Computed values

crystal, space group, system, method, remark, surface energy [J/m²], experimental value
C3Hf2Zr, "P-3m1, #164", "(10-10) surface plane, 5.7 Å film", MACE-MPA-0 (machine-learned potential), -, 3.56, -
CdHgS3Zn, "P3m1, #156", "(11-20) surface plane, 8.2 Å film", PET-MAD-S 1.6 (machine-learned potential), -, 0.33, -
Al3As5In2, "R3m, #160", "(11-20) surface plane, 8.3 Å film", DFT (PBEsol), -, 0.64, -
RuNiGe4, R-3m, "(11-20) surface, 4.1 Å film", r2SCAN meta-GGA, doubtful: it includes the strain energy of another functional's geometry, 0.99, -
Al6As5P, "Cm, #8", "(010) surface plane, 6.0 Å film", r2SCAN meta-GGA, -, 0.92, -
CrTaO4, Cmmm, "(100) surface, 12.9 Å film", vdW-DF-C09, doubtful: it includes the strain energy of another functional's geometry, 1.88, -
CdPbTe2, "R-3m, #166", "(10-10) surface plane, 3.9 Å film", DFT (PBE), -, 0.28, -
fcc Sn, -, "(110) surface plane, 5.1 Å film", PET-OMat-S (machine-learned potential), -, 0.27, Sn (I41/amd): mean surface energy = 0.68 J/m² (polycrystal)
Mo3Sn, P63/mmc, "(0001) surface, 7.0 Å film", DFT (PBE), doubtful: it includes the strain energy of another functional's geometry, 1.35, -
N2TiZr3, "Amm2, #38", "(010) surface plane, 3.8 Å film", PET-MAD-S 1.6 (machine-learned potential), -, 2.26, -
AgNi, "P-6m2, #187", "(11-20) surface plane, 8.2 Å film", EAM (force field), -, 1.16, -
AgAl3, "P2/c, #13", "(010) surface plane, 11.5 Å film", r2SCAN meta-GGA, -, 0.88, -
Sc3C2F, P-3m1, "(11-20) surface, 5.0 Å film", MACE-MPA-0 (machine-learned potential), -, 2.05, -
AsGaInP, "P3m1, #156", "(11-20) surface plane, 8.1 Å film", PW91, doubtful: it includes the strain energy of another functional's geometry, 0.52, -
BiS2, C2/m, "(001) surface, 4.4 Å film", PET-MAD-S 1.6 (machine-learned potential), -, 0.12, -
Co2Si2TiV, "Pmn21, #31", "(100) surface plane, 7.2 Å film", r2SCAN meta-GGA, doubtful: it includes the strain energy of another functional's geometry, 3.00, -
FeB-type SiTi, -, "(001) surface plane, 5.0 Å film", rev-vdW-DF2, doubtful: it includes the strain energy of another functional's geometry, 2.63, -
AsGa2P, "P3m1, #156", "(11-20) surface plane, 3.9 Å film", PET-OMAD-S (machine-learned potential), -, 0.60, -
rock-salt NaCl, Fm-3m, "(110) surface, 11.9 Å film", DFT-LDA, doubtful: it includes the strain energy of another functional's geometry, 0.44, "NaCl (Fm-3m): surface energy = 0.3 J/m² (in air, splitting)"
rock-salt PbSe, -, "(110) surface plane, 8.7 Å film", DFT (PBE), -, 0.25, -
AlSiSr, "P-6m2, #187", "(11-20) surface plane, 4.2 Å film", MACE-MPA-0 (machine-learned potential), -, 0.90, -
HfO4W, "Cmmm, #65", "(010) surface plane, 3.5 Å film", DFT-LDA, doubtful: it includes the strain energy of another functional's geometry, 1.48, -
Ge2SnTe3, "Cm, #8", "(010) surface plane, 6.5 Å film", PW91, doubtful: it includes the strain energy of another functional's geometry, 0.33, -
CdHgSeTe, R3m, "(11-20) surface, 6.7 Å film", rev-vdW-DF2, doubtful: it includes the strain energy of another functional's geometry, 0.30, -